DFT results

At the r²SCAN+rVV10 level, the reaction O-H* + HfCl4 → O-HfCl3* + HCl (first ligand exchange) on hydroxylated α-Al2O3(0001), with 5.1 terminal OH and 5.1 bridging OH per nm² (1.37 nm² supercell) shows a zero-point correction to the transition-state energy (relative to the separated reactants) of -0.16 eV and a zero-point correction to the reaction energy (from the separated reactants to the separated products) of -0.17 eV.

According to r2SCAN meta-GGA, an O atom (bonded to 1 In and 2 Ga; 3.12 Å from the defect) at interstitial H (charge -1; as a hydroxyl; nearest metals Ga at 2.5 Å, Ga at 2.5 Å, Ga at 2.7 Å, Ga at 3.0 Å and Ga at 3.1 Å) in indium gallium oxide (amorphous, 1 In per 5 Ga) (remark: such values missed their lab check; a learned potential made the glass; metals trap two of the electrons, and in HSE06 such forms are almost never as stable as charge +1; includes a lasting rearrangement of the glass; the sign means little, as η is near 1) has a quadrupole coupling C_Q of ¹⁷O of 5.17 MHz and a field-gradient asymmetry η of 0.96.

According to HSE06 hybrid DFT, N on O's site in monoclinic ZrO2 (P21/c) (charge 0, spin 1/2, on the O site with 3 Zr at a mean 2.09 Å, about C1 symmetry, nucleus: Zr with 6 O at 2.07 to 2.28 Å and 1 N at 2.12 Å, 2.12 Å from the atom with the most spin) (remark: this charge is never the stable one; the isotropic part is numerically unsure by about 3 MHz; the isotropic part lacks core polarization) has an isotropic ⁹¹Zr hyperfine coupling a of 13.4 MHz.

According to r²SCAN+rVV10, Fe in place of Ti paired with a vacancy of O at the head-to-tail 90° domain wall on (101) in tetragonal PbTiO3 (charge +1, defect at (0.5, 0.5, 0.5) and (0.5, 0.5, 0) of the non-polar parent's cell, one defect per 89 Å² of wall) (remark: not checked against measurements; the periodic cell distorts the wall's potential step; uncorrected for its images' field, which can attract the wall) has a binding energy to the wall (positive if they attract) of 0.264 eV and a size of its energy difference between the two domains of 0.138 eV.

According to CCSD(T)//ωB97X-D3(BJ), the gas-phase dissociation AlH(NHtBu) → Al(NHtBu) + H (remark: not checked against measurements) has a bond dissociation energy at 0 K of 1.76 eV.

At the r²SCAN+rVV10 on r²SCAN geometries level, one impact of a neutral 5 eV H atom on amorphous SiO2 with 1.4 free OH groups per nm² (incident along the normal, aimed at a point 0.1 Å from the highest Si atom, on a line that passes 1.28 Å from O at the top and 1.96 Å from H 0.1 Å above the top, slab at 0 K, at the moment of the greatest force on the projectile) (remark: not checked against measurements; one trajectory, not a mean; a learned potential made the glass) shows a potential energy (relative to the slab at rest and the projectile far away) of 4.38 eV.

At the r²SCAN-D4//ωB97X-D3(BJ) level, cleavage of the C2–H bond in gas-phase C2H (parent molecule: ethynyl radical) (remark: not checked against measurements) shows a bond dissociation energy at 0 K of 4.92 eV.

According to optB88-vdW//r²SCAN+rVV10, the reaction TiCl4 → TiCl2* + Cl* + Cl* (in which further bonds part too) on clean Mo(110) (1.12 nm² supercell) (remark: not checked against measurements; other bonds change too) has a reaction energy (from the separated reactants to the adsorbed products) of -3.68 eV.

At the r²SCAN with HSE06 band edges level, F on C's site in 4H-SiC (P63mc) (on the 2b site with 4 Si neighbours at a mean 1.88 Å) (remark: a charge may not be stable) shows a zero phonon line (electron capture at charge +2) of 1.82 eV, a relaxation energy (electron capture at charge +2) of 0.69 eV, a mean phonon energy (electron capture at charge +2) of 36 meV, a lower bound on the Huang Rhys factor (electron capture at charge +2) of 19.2, a classical barrier to nonradiative capture (electron capture at charge +2) of 0.46 eV and an emission width at 300 K (electron capture at charge +2) of 0.48 eV.

According to harmonic transition-state theory on RPBE//rev-vdW-DF2, Ta(HCl)NCl3* dissociation into TaNCl3* + HCl* on the nitrogen-terminated (10-11) surface of ε-TaN (remark: the barrier may be far too high, as the path may not begin at the reactant's lowest pose; no saddle, as the path falls straight to the products; a reactant or product has no intact minimum; further bonds break past the saddle) has a log10 of the forward rate constant in s⁻¹ (200 °C) of 4.6, a log10 of the forward rate constant in s⁻¹ (300 °C) of 6.1 and a log10 of the forward rate constant in s⁻¹ (400 °C) of 7.2.

At the DFT-LDA level, tetragonal (P42/nmc) ZrO2 co-doped with Y on 6.25% and Gd on 6.25% of the cation sites, with compensating vacancies on 3.12% of the O sites (unstressed, disorder represented by a single Zr28Y2Gd2O62 quasirandom cell) (remark: not checked against measurements) shows a shortest edge of the pseudocubic cell of 5.074 Å, a middle edge of the pseudocubic cell of 5.077 Å and a longest edge of the pseudocubic cell of 5.090 Å.

According to ωB97M-V/C-PCM//B3LYP-D4, InCl2(H2O)–PH2 + H2O (aqueous In–P cleavage, InP cluster model) (neat H₂O, hydrolytic route, 3 added explicit H₂O) (remark: this method missed its lab check; the change with temperature is unreliable; the metal has fewer neighbors than in many solids, so may react far more easily than its film; the metal may hold too few waters; ωB97M-V's barriers on metals are below measured ones) has a log10 of the Eyring rate per bond in s⁻¹ (80 °C, in pure water) of -0.4 and a log10 of the Eyring rate per bond in s⁻¹ (160 °C, in pure water) of 0.4.

According to PBE0-D3(BJ)//ωB97X-D3(BJ), the gas-phase dissociation RhBr(CO) → RhBr + CO (remark: not checked against measurements) has a bond dissociation energy at 0 K of 2.00 eV.

According to DD-PBE0 on HSE06 geometries, Mn at the Ga position (MnGa) in indium gallium zinc oxide (P2/m, monoclinic) (row-ordered Ga/Zn, charge state +2, S = 1, approximately Cs symmetry) has a net spin on all the Ga atoms of 0.01 electrons, a net spin on all the In atoms of 0.01 electrons, a net spin on all the Mn atoms of 2.04 electrons, a net spin on all the O atoms of -0.05 electrons and a net spin on all the Zn atoms of 0.00 electrons.

At the DFT-LDA level, polar orthorhombic (Pca21) ZrO2 with Ba on 6.25% of the cation sites and W on 6.25% of the cation sites (no applied stress, random alloy modelled by one Zr28Ba2W2O64 SQS, single-domain, axis convention: 1 the longest axis, 3 parallel to P on the fluorite-referenced branch) (remark: not checked against measurements; functionals disagree widely) shows a piezoelectric constant e33 of -2.45 C/m².

According to ωB97M-V//ωB97X-D3(BJ), the silyl-transfer reaction SnCl4 + SiHCl3 → Sn(SiCl3)Cl3 + HCl in the gas phase (remark: not checked against measurements) has an activation enthalpy at 298 K (from separated reactants, singlet path) of 226.8 kJ/mol.

According to r²SCAN + Landauer transport, P substituting for Si at the Σ11 (113)[1-10] symmetric tilt grain boundary in fluorite CoSi2 (2.13 solutes per nm² of boundary) (remark: this method missed its lab check on pure metals' clean boundaries; may not be converged) has a specific resistance added to the clean boundary's of 0.38 fΩ m², a specific resistance of 2.37 fΩ m², a mean electron reflection probability of 65.5 % and a Landauer conductance per area of 0.2767 ×10¹⁵ S/m².

According to r²SCAN+rVV10, aluminum- and fluorine-doped tetragonal HfO2 (space group P42/nmc) with Al on 3.12% of the cation sites and F on 1.56% of the anion sites (unstressed, disorder represented by a single Hf31AlO63F quasirandom cell) (remark: the tetragonal cell is distorted, and is tetragonal only on average) has a mean Bader charge of Al of 2.60 e, a mean Bader charge of Hf of 2.73 e, a mean Bader charge of O of -1.37 e and a mean Bader charge of F of -0.88 e.

According to transition-state theory on rev-vdW-DF2//r²SCAN+rVV10, the reaction [C5H7O2]* + MoCl5 → Cl* + [C5H7O2]MoCl4 at a full inhibitor layer of acetylacetone (enol) (bound by Hacac + NH2* → C5H7O2* + NH3; 3.4 per nm²) on amorphous Si3N4 with 4.3 NH2 and 4.3 NH per nm² (1.16 nm² cell, gas at 10 Pa) (remark: not checked against measurements; a higher saddle may lie on the way; from a constrained structure, not a true saddle; its edge-sharing tetrahedra may be unusually reactive; one patch of a glass that a learned potential made; the slab has a lower form; with estimated vibrations) has a Arrhenius activation energy of the reaction from the adsorbed state (400 °C) of 4.02 eV, a log10 of the rate constant of the reaction from the adsorbed state in s⁻¹ (400 °C) of -16.9, a log10 of the reverse rate constant in s⁻¹ (400 °C) of -7.6 and a log10 of the reaction probability per collision (400 °C) of -26.3.

At the r2SCAN meta-GGA level, an In atom (bonded to 6 O; 3.47 Å from the defect) at interstitial H (charge +1; as a hydroxyl; nearest metals In at 2.7 Å, In at 2.7 Å, In at 2.8 Å, In at 3.1 Å and In at 3.3 Å) in amorphous In2O3 (remark: not checked against measurements; a learned potential made the glass; includes a lasting rearrangement of the glass; without the cell's charged background, about 0.2 eV higher per unit of positive charge; with the core hole its sign may differ) shows an initial-state In 1s binding-energy shift (relative to its element's mean in the defect-free film) of 0.01 eV and an initial-state In 1s binding-energy shift (relative to the same atom without the defect) of -0.07 eV.

At the RPBE level, Cu self-diffusion along the coincidence interface of Cu(111) with O-terminated α-quartz SiO2(0001) (matched at 4:1 surface cells, rotated by 0°, SiO2 strained by 2.8% and 2.8%) (remark: the same calculation in r2SCAN missed its lab check; an idealized interface; may depend on the cell's width) shows a migration barrier of the Cu self-interstitial (along [-101]) of 0.31 eV and a migration barrier of the Cu self-interstitial (along [1-21]) of 0.31 eV.

According to HSE06 hybrid DFT, a V_N–S complex near the Si(001)/Si3N4 interface (depth in Si = 0.1 Å, relative to interface 1) (remark: one site in one model; not checked against measurements) has a binding energy (positive if bound) relative to a free S atom (charge +1 before and after) of 6.19 eV, a binding energy (positive if bound) relative to a free S atom (charge 0 before and after) of 5.28 eV, a binding energy (positive if bound) relative to a free S atom (charge -1 before and after) of 4.75 eV, a binding energy (positive if bound) relative to a free S atom (Fermi level at the VBM of Si) of 6.19 eV, a binding energy (positive if bound) relative to a free S atom (Fermi level at mid-gap of Si) of 5.98 eV and a binding energy (positive if bound) relative to a free S atom (Fermi level at the CBM of Si) of 5.09 eV.

According to r2SCAN meta-GGA, C at the N position adjacent to Si at the Al position (CN–SiAl) in aluminium nitride (charge state 0) (remark: such values missed their lab check) has an initial-state N 1s binding-energy shift from the perfect crystal (one atom 2.3 Å from the defect's centre, the lower in value of 2 sorts there) of 0.52 eV, an initial-state N 1s binding-energy shift from the perfect crystal (mean over 2 atoms 2.3 Å from the defect's centre, the higher in value of 2 sorts there) of 0.60 eV and an initial-state N 1s binding-energy shift from the perfect crystal (mean over 2 atoms 3.3 Å from the defect's centre) of -0.15 eV.

According to r²SCAN+rVV10, magnesium- and silicon-codoped wurtzite AlN, with 16.7% and 16.7% of cation sites occupied, respectively ((0001) film, in-plane biaxial strain +1%, a single quasi-random Al32Mg8Si8N48 configuration) has an effective coordination number of Al of 3.9, a mean bond length of Al of 1.893 Å, an effective coordination number of Mg of 3.9, a mean bond length of Mg of 2.041 Å, an effective coordination number of Si of 3.9 and a mean bond length of Si of 1.775 Å.